Q: What does scalar-relativistic r2SCAN give for an isolated pair of neutral Ti and Cu atoms (lowest electronic state found)?
A: The energy separation of the two lowest-lying electronic configurations found at an internuclear distance of 0.25 Å is 0.12 eV, the energy separation of the two lowest-lying electronic configurations found at an internuclear distance of 0.3 Å is 0.24 eV, the energy separation of the two lowest-lying electronic configurations found at an internuclear distance of 0.35 Å is 0.77 eV, the energy separation of the two lowest-lying electronic configurations found at an internuclear distance of 0.4 Å is 0.10 eV, the energy separation of the two lowest-lying electronic configurations found at an internuclear distance of 0.5 Å is 0.72 eV and the energy separation of the two lowest-lying electronic configurations found at an internuclear distance of 0.6 Å is 0.37 eV.

Task: estimate the B2GP-PLYP-D3(BJ)//ωB97X-D3(BJ) result for the gas-phase dissociative ionization e⁻ + GeCl3(NC4H8) → GeCl2(NC4H8)⁺ + Cl + 2 e⁻ (ligand: pyrrolidino) (remark: not checked against measurements).
Answer: thermodynamic threshold (T = 0 K) 10.90 eV

Q: What does RPBE//r2SCAN+rVV10 give for the reaction S(g) → S(surface) on initially bare Cu(111), after adsorbing 9.1 S per nm² (0.66 nm² cell) (remark: r2SCAN+rVV10 missed its lab check; a rebuilt layer, which a real surface needn't reach)?
A: The integral reaction energy at this coverage, averaged from zero coverage is -3.52 eV.

Task: estimate the DD-RSH-CAM result for zinc on the lithium site in ferroelectric TaLiO3 (space group No. 161) (remark: this method missed its lab check).
Answer: charge-state transition level (+1/0) referenced to the VBM 6.17 eV and donor ionization energy (+1/0) 0.46 eV

Task: estimate the ωB97M-V/C-PCM//B3LYP-D4 result for HF2⁻ attack on cluster-modeled low-k organosilicate (Si(CH3)2(OH)-CH3) in water with Si-C bond rupture (reactants plus 3 explicit H2O, etchant conc. 1 M, direct non-adduct route) (remark: this method missed its lab check; B3LYP-D4 and ωB97M-V disagree, so the saddle may be misplaced).
Answer: free energy of activation ΔG_act (25 °C, max. rise from reactants or any prior minimum) 168.7 kJ mol⁻¹ and log10 of the reaction rate per bond in 1/s from the Eyring equation at 25 °C with 1 M etchant -16.8

Task: estimate the r²SCAN result for an O atom (bonded to 3 Ga and 1 Zn; 3.78 Å from the defect) at interstitial H (charge +1; as a hydroxyl; nearest metals Ga at 2.4 Å, Ga at 2.6 Å, Ga at 2.6 Å, Ga at 2.8 Å and Ga at 3.4 Å) in amorphous GaZnO_x (Ga/Zn = 5/1) (remark: such values missed their lab check; a learned potential made the glass; includes a lasting rearrangement of the glass).
Answer: C_Q(¹⁷O) -1.67 MHz and η (EFG) 0.67

Q: What does PBE0-D3(BJ) on r2SCAN+rVV10 geometries give for one H2 molecule in BSG dielectric containing four boron atoms per 15 silicon atoms (represented by Si30B8O72) (deepest energy well in a single cell, centered 3.07 Å from the closest atom of the undisturbed matrix, with a closest contact of 2.75 Å between H and O) (remark: not checked against measurements; the glass is a bond-switching model)?
A: The solution energy (relative to the free gas, negative if bound) is -0.14 eV.

Task: estimate the r2SCAN on r2SCAN+rVV10 geometries result for one CH4 molecule in organosilicate glass (SiCOH) with CH3/Si = 1/3 (Si30C10O55H30 model) (one amorphous cell, at the diffusion path's bottleneck, nearest atom 1.74 Å from its center in the gas-free matrix, minimum penetrant–matrix distance H–H 2.02 Å) (remark: not checked against measurements; the glass is a bond-switching model).
Answer: permeation activation energy E_P (maximum along the most favorable pathway through the glass, measured from the free gas) 0.26 eV and activation energy for diffusion, from the most stable site to the top of the easiest path through the glass 0.33 eV

Q: What does r²SCAN give for Hf-substituted In2O3 (Ia-3, 3.12% of In atoms replaced, dopant density 9.5×10²⁰ cm⁻³) (neutral dopants periodically arranged on sites of symmetry 2 with 6-fold oxygen coordination, undoped lattice constants from r2SCAN, SOC omitted) (remark: not checked against measurements; another form is close in energy, and other methods may prefer it)?
A: The electron Fermi energy (E_F − E_c) from the unperturbed host band structure at the same carrier concentration is 1.207 eV and the rigid-band DOS at E_F of the host at the same n-type carrier concentration is 1.6e+21 per eV per cm³.

Q: What does r2SCAN+rVV10//rev-vdW-DF2 give for the reaction MoCp2Cl2* + Si(CH3)3* → MoCp2Cl* + SiCl(CH3)3* on Mo(110) (remark: the same calculation in rev-vdW-DF2 missed its lab check; the barrier may be far too high, as the path may not begin at the reactant's lowest pose)?
A: The transition-state energy relative to the separately adsorbed reactants is 2.98 eV.

Task: estimate the r²SCAN result for an O atom (bonded to 2 Ga and 1 Zn; 3.77 Å from the defect) at an O vacancy (charge +2; the missing O was bonded to 1 In, 1 Ga and 1 Zn; nearest metals Zn at 2.0 Å, In at 2.3 Å, Ga at 2.9 Å, Zn at 3.2 Å and Ga at 3.3 Å) in amorphous InGaZnO4 of low density (4.75 g/cm³) (remark: not checked against measurements; a learned potential made the glass; without the cell's charged background, about 0.2 eV higher per unit of positive charge; with the core hole its sign may differ).
Answer: initial-state oxygen 1s core-electron binding energy minus its mean value in the film without defects 0.83 eV and defect-induced initial-state shift in the O 1s binding energy of the same atom 0.22 eV

Q: What does r²SCAN give for an O atom (bonded to 3 Ga; 3.58 Å from the defect) at an O vacancy holding one H (charge -1; as H on metal; the missing O was bonded to 4 Ga; nearest metals Ga at 1.7 Å, Ga at 2.0 Å, Ga at 2.2 Å, Ga at 2.2 Å and Ga at 3.3 Å) in amorphous InGaO_x (In/Ga = 1/2) (remark: such values missed their lab check; a learned potential made the glass; it may ionize in a larger cell; metals trap two of the electrons, and in HSE06 such forms are almost never as stable as charge +1)?
A: The C_Q(¹⁷O) is 6.04 MHz and the η (EFG) is 0.36.

Task: estimate the HSE06-D3//r2SCAN+rVV10 result for CO on NH2/OH/NH-terminated amorphous Si2N2O (1.7/3.4/3.4 groups per nm²) (associative (non-dissociative) adsorption at 0.85 nm⁻²) (remark: not checked against measurements; one small patch, and a learned potential made the glass; the surface is metastable, as it has a lower form; at best metastable, as a reacted form is lower in r2SCAN+rVV10).
Answer: adsorption energy, defined as E(adsorbate/surface) − E(surface) − E(free adsorbate) -0.24 eV

Q: What does r2SCAN+rVV10 give for the reaction N-Hf(NMe2)3* + N2H4 → N-Hf(NMe2)2(NHNH2)* + HNMe2 (co-reactant's ligand exchange; following N-H* + Hf(NMe2)4 → N-Hf(NMe2)3* + HNMe2; the grafted Hf is bonded to one NH and one NH2 of the surface) on beta-Si3N4 (0001) surface, 6.0 NH2/nm² + 6.0 NH/nm² (1.50 nm² slab cell)?
A: The transition-state interatomic distance of the H–N bond made in the reaction is 1.34 Å, the transition-state interatomic distance of the Hf–N bond made in the reaction is 2.38 Å, the TS bond length of the N–H bond that is cleaved is 1.25 Å, the TS bond length of the Hf–N bond that is cleaved is 2.38 Å and the lower bound on the imaginary frequency of the transition state is 1072 cm-1.

Q: What does optB88-vdW//rev-vdW-DF2 give for PF3 adsorbed on CsCl-type RuSi(110) with Ru/Si termination (remark: the same calculation in rev-vdW-DF2 missed its lab check on binding energies)?
A: The ΔG of adsorption at 200 °C and a pressure of 10 Pa, harmonic adsorbate model is -0.25 eV, the ΔG of adsorption at 300 °C and a pressure of 10 Pa, harmonic adsorbate model is 0.00 eV and the ΔG of adsorption at 400 °C and a pressure of 10 Pa, harmonic adsorbate model is 0.25 eV.

Q: What does r2SCAN+rVV10 give for the reaction O-SiH2I* + OH → O-SiH2(OH)* + I (ligand's substitution by a radical; following O-H* + SiH2I2 → O-SiH2I* + HI; the grafted Si is bonded to one O of the surface) on hydroxylated α-cristobalite SiO2(101) with 4.9 single silanols per nm² (1.63 nm² slab cell) (remark: not checked against measurements)?
A: The energy of the separated products relative to the separated reactants is -2.07 eV, the reaction energy for the lowest-energy site found, between separated reactants and separated products is -2.30 eV, the product-complex energy relative to the separated reactants (products adsorbed, not yet desorbed) is -2.31 eV and the ΔE_des of the gaseous product is 0.24 eV.